{"compound": "the reactant complex of the gas-phase reaction Si(CH3)2(N(CH3)2)2 + cyclo[OSiH2OSiH2] → Si(CH3)2(N(CH3)2)(OSiH2OSiH2N(CH3)2)", "system": "singlet; second reactant: a molecular model of a siloxane ring of two Si; surface modeled: silica", "method": "r2SCAN-D4//ωB97X-D3(BJ)", "remark": "not checked against measurements", "enthalpy at 298 K relative to the separated reactants [kJ/mol]": -53.6}
{"compound": "the reactant complex of the gas-phase ligand exchange WOF4 + AlH(CH3)2 → WH(O)F3 + Al(CH3)2F", "system": "singlet", "method": "PBE0-D3(BJ)//ωB97X-D3(BJ)", "remark": "not checked against measurements", "enthalpy at 298 K relative to the separated reactants [kJ/mol]": -102.1}
{"compound": "the product complex of the gas-phase ligand exchange WOCl4 + AlH3 → WH(O)Cl3 + AlH2Cl", "system": "singlet", "method": "ωB97M-V//ωB97X-D3(BJ)", "remark": "not checked against measurements", "enthalpy at 298 K relative to the separated reactants [kJ/mol]": -176.7}
{"compound": "intermediate in the gas-phase reaction IrCl(CO)3 + SiH4 → Ir(SiH3)(CO)3 + HCl", "system": "S = 0, its only reacting bonds being the original Ir–Cl and the newly formed Ir–Si", "method": "ωB97M-V//ωB97X-D3(BJ)", "remark": "not checked against measurements", "enthalpy at 298 K relative to the separated reactants [kJ/mol]": -60.3}